Li2NaNbSe4 (I-42m) by SevenNet-0 (machine-learned potential) (remark: doubtful: the cells may differ in a second way, such as a distortion that only some of them made, so their differences needn't come from the stated change) -> lowest optical phonon at the zone centre (negative if imaginary) 41.48 cm⁻¹
Mg3Hf2TiIr3Al3 (Imm2), (001) biaxial strain, ε∥ = +1.5%, ε⊥ = 0 by LMBJ -> calculated smallest direct gap 1.262 eV
CaLuSeS (R3m) by PET-MAD-S 1.6 (machine-learned potential) -> lowest optical phonon at the zone centre (negative if imaginary) 132.8 cm⁻¹
CaCdGe (P4/nmm) by r²SCAN -> density of states within about 0.4 eV of the Fermi level 0.179 states/eV per atom